Calculated properties

Within HSE06-D3(BJ)//r²SCAN+rVV10, the etch reaction InF3(s) + 3 Hacnac(g) → In(acnac)3(g) + 3 HF(g) (acnac = 4-iminopent-2-en-2-olate) of bulk InF3 (R-3c) (remark: only r2SCAN+rVV10 has a lab check's verdict) is found to have an overall reaction energy per atom removed of 2.13 eV.